First-principles data

1. Mg4IrCu (I422, #97): DFT (r2SCAN) mean Mg Bader volume 8.0 Å³, mean Ir Bader volume 48.8 Å³, mean Cu Bader volume 27.1 Å³
2. La2Pd4CuSb3 (P-4m2, #115): DFT (r2SCAN) mean La Bader volume 22.9 Å³, mean Pd Bader volume 20.9 Å³, mean Cu Bader volume 15.6 Å³, mean Sb Bader volume 23.9 Å³
3. Sr2MnWO6 (P21/c): r2SCAN+U mean Sr Bader volume 16.0 Å³, mean Mn Bader volume 9.4 Å³, mean W Bader volume 8.4 Å³, mean O Bader volume 13.3 Å³
4. SiTe2 (P21/c, #14): r2SCAN+rVV10 mean Si Bader volume 15.9 Å³, mean Te Bader volume 42.9 Å³
5. langasite-type Ba3Zn3(TeO6)(PO4)2: DFT (r2SCAN) mean Ba Bader volume 24.5 Å³, mean Zn Bader volume 10.3 Å³, mean P Bader volume 2.9 Å³, mean Te Bader volume 8.4 Å³, mean O Bader volume 15.1 Å³
6. La6CmO12 (R-3): DFT (r2SCAN) mean La Bader volume 19.0 Å³, average Bader volume of Cm 14.3 Å³, mean O Bader volume 15.6 Å³
7. C6H6Cl2N2Pt (P21/c, #14): r2SCAN+rVV10 mean Pt Bader volume 20.6 Å³, mean C Bader volume 10.2 Å³, mean N Bader volume 12.4 Å³, mean H Bader volume 5.3 Å³, mean Cl Bader volume 30.4 Å³
8. SrNi4GeP2 (P4/mmm, #123): DFT (r2SCAN) mean Sr Bader volume 18.2 Å³, mean Ni Bader volume 12.5 Å³, mean Ge Bader volume 14.4 Å³, mean P Bader volume 20.9 Å³
9. Gd3Ni6Ga2 (Im-3m, #229): DFT (r2SCAN) mean Gd Bader volume 18.9 Å³, mean Ni Bader volume 14.1 Å³, mean Ga Bader volume 16.8 Å³
10. TaWMo (P3m1, #156): DFT (r2SCAN) mean Ta Bader volume 15.0 Å³, mean W Bader volume 18.0 Å³, mean Mo Bader volume 16.2 Å³
11. YbCuSb2 (P4/nmm, #129): DFT (r2SCAN) mean Yb Bader volume 16.6 Å³, mean Cu Bader volume 15.0 Å³, mean Sb Bader volume 29.8 Å³
12. CaMgIn5 (P4/mmm, #123): DFT (r2SCAN) mean Ca Bader volume 14.7 Å³, mean Mg Bader volume 7.0 Å³, mean In Bader volume 32.4 Å³